Within r2SCAN, LaCoRhAs2 in P4/nmm, No. 129 is found to have a Drude plasma frequency of 3.05 eV, a root-mean-square Fermi velocity of 3.68 ×10⁵ m/s, a product of electrical resistivity ρ and carrier mean free path λ of 20.9 ×10⁻¹⁶ Ω m², a smallest principal plasma frequency of 2.23 eV, a Drude plasma energy (maximum over directions) of 3.39 eV and a ρλ along the most favorable axis of 17.1 ×10⁻¹⁶ Ω m².
Zn3Ga in I4/mmm was studied in r2SCAN, where its Drude plasma frequency equals 11.32 eV, its root-mean-square Fermi velocity equals 16.4 ×10⁵ m/s, its product of electrical resistivity ρ and carrier mean free path λ equals 6.44 ×10⁻¹⁶ Ω m², its smallest principal plasma frequency equals 11.07 eV, its Drude plasma energy (maximum over directions) equals 11.44 eV and its ρλ along the most favorable axis equals 6.25 ×10⁻¹⁶ Ω m².
Y2CrPt3Si4 in P-4m2 was studied in r2SCAN, where its Drude plasma frequency equals 3.55 eV, its root-mean-square Fermi velocity equals 5.35 ×10⁵ m/s, its product of electrical resistivity ρ and carrier mean free path λ equals 21.2 ×10⁻¹⁶ Ω m², its smallest principal plasma frequency equals 1.04 eV, its Drude plasma energy (maximum over directions) equals 4.29 eV and its ρλ along the most favorable axis equals 14.6 ×10⁻¹⁶ Ω m².
Within r2SCAN, Nb2WMo6 in C2/m is found to have a Drude plasma frequency of 7.16 eV, a root-mean-square Fermi velocity of 8.16 ×10⁵ m/s, a product of electrical resistivity ρ and carrier mean free path λ of 8.17 ×10⁻¹⁶ Ω m², a smallest principal plasma frequency of 7.05 eV, a Drude plasma energy (maximum over directions) of 7.22 eV and a ρλ along the most favorable axis of 7.98 ×10⁻¹⁶ Ω m².
Within r2SCAN, Ti2Pt8Si in Immm, No. 71 is found to have a Drude plasma frequency of 1.87 eV, a root-mean-square Fermi velocity of 3.21 ×10⁵ m/s, a product of electrical resistivity ρ and carrier mean free path λ of 53.7 ×10⁻¹⁶ Ω m², a smallest principal plasma frequency of 1.74 eV, a Drude plasma energy (maximum over directions) of 2.04 eV and a ρλ along the most favorable axis of 39.4 ×10⁻¹⁶ Ω m².
uranium monobismuthide (UBi) in R-3m, No. 166 was studied in r²SCAN+rVV10, where its Drude plasma frequency equals 1.86 eV, its root-mean-square Fermi velocity equals 4.90 ×10⁵ m/s, its product of electrical resistivity ρ and carrier mean free path λ equals 72.2 ×10⁻¹⁶ Ω m², its smallest principal plasma frequency equals 1.66 eV, its Drude plasma energy (maximum over directions) equals 1.94 eV and its ρλ along the most favorable axis equals 66.1 ×10⁻¹⁶ Ω m².
CaPtAu3 in Cmcm was studied in r2SCAN, where its Drude plasma frequency equals 3.98 eV, its root-mean-square Fermi velocity equals 5.94 ×10⁵ m/s, its product of electrical resistivity ρ and carrier mean free path λ equals 20.0 ×10⁻¹⁶ Ω m², its smallest principal plasma frequency equals 3.47 eV, its Drude plasma energy (maximum over directions) equals 4.27 eV and its ρλ along the most favorable axis equals 17.2 ×10⁻¹⁶ Ω m².
eta-Ti3Zn3O was studied in r2SCAN, where its Drude plasma frequency equals 2.05 eV, its root-mean-square Fermi velocity equals 1.78 ×10⁵ m/s and its product of electrical resistivity ρ and carrier mean free path λ equals 22.7 ×10⁻¹⁶ Ω m².